With r²SCAN+rVV10, we obtain for the (001) facet of vanadium(III) fluoride in Pnma, No. 62 (thickness t = 7.8 Å) a magnetic moment of 0.50 μ_B/atom. With SCAN+rVV10, we obtain for a (001) film of PaCl4 (about 8 Å thick, with I for the outermost Cl) a magnetic moment of 0.20 μ_B/atom. Calculations on W3Fe in Fm-3m, No. 225 with PBEsol yield a magnetic moment of 0.48 μ_B/atom. With LDA, we obtain for MnIr4 in I4/m (remark: not the ground state) a magnetic moment of 0.43 μ_B/atom. With LDA, we obtain for a (111)-oriented slab of Sn3Pr (around 8 Å in thickness) a magnetic moment of 0.57 μ_B/atom. With PBEsol, we obtain for Fe7Ga3 in C2/m a magnetic moment of 1.53 μ_B/atom. With PBEsol, we obtain for the (111) surface of Ta2Co6B in Fm-3m (16.9 Å film) a magnetic moment of 0.14 μ_B/atom. Calculations on the (100) facet of UAsTe in P4/nmm, No. 129 (thickness t = 4.1 Å) with r²SCAN (remark: doubtful: the cell isn't fully relaxed) yield a magnetic moment of 0.88 μ_B/atom. With HSE06, we obtain for the (101) facet of Sn4Fe in P4/mcc, No. 124 (thickness t = 6.4 Å) a magnetic moment of 0.43 μ_B/atom. With PBEsol+U, we obtain for the (10-10) facet of HfMnF6 in R-3, No. 148 (thickness t = 8.3 Å) a magnetic moment of 0.62 μ_B/atom. With r²SCAN, we obtain for the (110) facet of Fe5V4Nb in P4/mmm, No. 123 (thickness t = 5.9 Å) (remark: doubtful) a magnetic moment of 0.27 μ_B/atom. With HISS, we obtain for the (11-20) surface of Co3NiCu2 in P-6m2 (3.7 Å film) a magnetic moment of 1.21 μ_B/atom. Calculations on the (0001) surface of Pd3Ni in P63/mmc (6.6 Å film) with LDA yield a magnetic moment of 0.47 μ_B/atom. With PBEsol+SOC, we obtain for TbAl2Ge2 in P-3m1 a magnetic moment of 1.14 μ_B/atom. With HSE06, we obtain for the (010) facet of Fe3Si4 in C2/m, No. 12 (thickness t = 3.6 Å) a magnetic moment of 1.20 μ_B/atom. Calculations on the (111) facet of L12 NiFe3 in Pm-3m, No. 221 (thickness t = 8.0 Å) with PBEsol yield a magnetic moment of 1.96 μ_B/atom.